DFT results

formula  symmetry  system  theory  remark  EA [eV]  observed
alpha-GeTe  R3m  (11-20) surface, 4.2 Å film  PBE  -  4.07  GeTe (R3m): electron affinity 4.2 eV (2e+20 carriers per cm³, from Al-Al2O3-GeTe junction, tunnelling)
(0 1 0) ordered In₀.₅Ga₀.₂₅Al₀.₂₅N surface  No. 8  d_slab = 6.7 Å  AM05  -  4.25  -
ordered CrCl₁.₅Br₁.₅  -  sheet  r2SCAN  doubtful  4.75  -
ferroelectric LiNbO3  R3c  (11-20) surface, 7.8 Å film  HSE06@PBE  -  3.42  LiNbO3 (R3c): electron affinity 1.5 eV
Ga2TeSe  P63mc  sheet, 3 layers  LDA  doubtful  4.04  -
β-GaAlO3  C2/m  (100) surface, 11.8 Å film  PBE+D3(BJ)  -  3.83  -
cadmoselite (CdSe)  -  (101̄0) surface plane, d_slab = 3.7 Å  PBE  -  3.78  CdSe (hexagonal, P63mc): electron affinity 4.95 eV
(0 1 0) SnGeSiN₄ surface  No. 11  d_slab = 6.3 Å  PBE  -  5.27  -
(1 1 0) alpha-Sn surface  -  H-passivated thin film, t = 11.6 Å  PBE  -  4.45  -
(0001) beta-Si₃N₄ surface  -  d_slab = 5.9 Å  PBEsol  -  3.96  Si3N4 (amorphous): electron affinity 2.1 eV
epsilon-GaSe  -  sheet, 4 layers thick  optB86b-vdW  -  4.31  GaSe (phase not stated): electron affinity 3.35 eV
(112̄0) Cd₂HgS₂Te surface  No. 156  d_slab = 8.6 Å  SCAN  -  4.37  -